Computed values

When the (001) In₄SnTe₅ surface (space group No. 139) (thickness t = 15.5 Å) is calculated with r2SCAN (remark: doubtful), the electron work function is 4.5 eV. When the W_Ta defect (site 1 of 3) in a sheet of Ta₅S₈ (1 of 10 replaced) is calculated with PBEsol, the electron work function is 5.8 eV.